Simulation summary

When InAlP₂ (space group P-4m2) in which Si replaces 6.25% of the Al atoms (6.8×10²⁰ cm⁻³) (chemically ordered alloy, periodic neutral impurities, r2SCAN lattice of the undoped host, spin-orbit coupling neglected) is calculated with LAK on r2SCAN geometries (remark: the same calculation in HSE06 missed its lab check), the calculated ΔE_g on doping (host-like band edges) is -0.021 eV.